CoSnCl5F (P1), at 2 GPa / r2SCAN+rVV10 / magnetization M: 0.38 μ_B/atom
Cl3FK2V (Immm) / PBEsol (remark: not the ground state) / B0: 33 GPa
ordered BeGe0.5Si0.5As2 (I-4) / r2SCAN / hole effective mass mh* harmonically averaged over directions: 0.220 m0
chalcopyrite BCuS2 / PET-OMAD-S (machine-learned potential) / C44: 78.93 GPa / Poisson's ratio (Voigt–Reuss–Hill average): 0.279 / vL (polycrystal): 7.022 km/s / isotropic aggregate VS: 3.891 km/s / Debye temperature from elastic constants: 538.6 K
TiGe (P63/mmc) / vdW-DF-C09 / cell volume per atom: 17.7 Å^3/atom
AlC2STi4 (P-6m2) / HSE06 / formation energy: -1.14 eV per atom
AlLa3Mg2Y3Zn3 (Imm2) / r2SCAN (remark: without LO-TO splitting) / highest optical phonon frequency at Γ: 226 cm^-1
CuTi3Zn2 (P4mm) / PET-OMat-S (machine-learned potential) / frequency of the lowest Γ-point optical mode (negative values denote imaginary frequencies): 100.4 cm^-1
AgNiPb4 (P4/mmm) / r2SCAN+rVV10 / average DOS within approximately ±0.2 eV of the Fermi level: 0.500 states/eV per atom
Sc4Si3 (I-43d) / r2SCAN / ρ: 3.194 g cm⁻³ / mean nearest-neighbour distance: 2.712 Å / lattice parameter a: 8.189 Å / average distance from Si to its 4 nearest neighbors: 2.712 Å
Sc4BiAs2Te (Cmmm) / HSE06 / cell volume per atom: 23.2 Å^3/atom
Ca3ZnO4 (Cmmm) / PBEsol / cell volume per atom: 12.5 Å^3/atom
L12 titanium trialuminide / r2SCAN / λ: 0.328 / electron mean free path λ (300 K): 9.368 nm
HfPtS3Se (Cm) / r2SCAN+rVV10 (remark: without LO-TO splitting) / highest optical phonon frequency at Γ: 364 cm^-1
calcium chloride (Fm-3m) / evGW@r2SCAN / calculated energy band gap: 7.99 eV [expt.: CaCl2 (Pnnm): band gap 10.5 eV (single crystal, XPS and quantum yield)]
Au4Ba2GaIn2Zn (C222), (001) biaxial strain, ε = +2% / PBEsol / strain energy per atom: 2.341 meV atom⁻¹ / average in-plane stress (tensile positive): 0.957 GPa
BaCdO6SrTe (Cm) / r2SCAN (remark: without LO-TO splitting) / highest optical phonon frequency at Γ: 720 cm^-1
ordered Zr0.25Ti0.75CoSi (I4mm) / PBEsol / average DOS within approximately ±0.4 eV of the Fermi level: 0.740 states/eV per atom / isotropic shear modulus μ (Hill approximation): 98.68 GPa / E_Hill: 250.3 GPa / largest normal-mode wavenumber at the simulation cell's Brillouin-zone center: 445.3 cm^-1 / energy relative to the composition-weighted average of ZrCoSi and TiCoSi in their P4/nmm forms: 17.50 meV atom⁻¹ / Poisson's ratio (Voigt–Reuss–Hill average): 0.269
Ag3O6ScY2 (C2/m) / PBEsol (remark: without LO-TO splitting) / highest optical phonon frequency at Γ: 619 cm^-1
ordered Lu2CS0.5Se0.5 (P-6m2) / LDA / average DOS within approximately ±0.2 eV of the Fermi level: 0.090 states/eV per atom
BaCa2Pb3S6 (C2/m) / LDA / calculated energy band gap: 1.46 eV
iridium oxide (P4_2/mnm), +2.25% shear, axes [100] and [001] / LDA / average DOS within approximately ±0.2 eV of the Fermi level: 0.482 states/eV per atom
zinc-blende boron phosphide, uniaxial strain ∥ [110]: +2% / r2SCAN / strain energy per atom: 5.493 meV atom⁻¹ / axial stress under uniaxial loading (tensile positive): 7.604 GPa
LaAu5 (P6/mmm) / r2SCAN / average DOS within approximately ±0.2 eV of the Fermi level: 0.511 states/eV per atom / isotropically averaged Drude plasma energy: 5.077 eV / Drude ħω_p (ab-plane component): 3.730 eV / bare c-axis plasma frequency ωp,c: 7.036 eV / direction-averaged ρλ: 15.61 10⁻¹⁶ Ω m² / product of resistivity and electron mean free path in the ab plane: 25.70 10⁻¹⁶ Ω m²
scandium tantalate (I-4m2) / HSE06 / cell volume per atom: 13.1 Å^3/atom
ZnHfS3 (R-3c) / vdW-DF3-opt2 / hole effective mass mh* harmonically averaged over directions: 0.384 m0
NiW3B4 (Cm), +1.8% shear strain between [100] and [010] / MGGAC / average DOS within approximately ±0.2 eV of the Fermi level: 0.326 states/eV per atom
TiFeIrIn (F-43m) / SOGGA / average DOS within approximately ±0.4 eV of the Fermi level: 0.461 states/eV per atom
BiInS6Sb2 (Cm) / r2SCAN+D4 / calculated energy band gap: 1.03 eV
cadmium gallate spinel / BEEF-vdW / formation energy: -1.67 eV per atom [expt.: formation enthalpy -324.1 kcal/mol (298 K)]
Ni3Rh (I4/mmm) / HSE06 (remark: doubtful: the cell isn't fully relaxed) / magnetization M: 0.90 μ_B/atom
HfP2Ru2 (I4/mmm) / r2SCAN-L / average DOS within approximately ±0.2 eV of the Fermi level: 0.352 states/eV per atom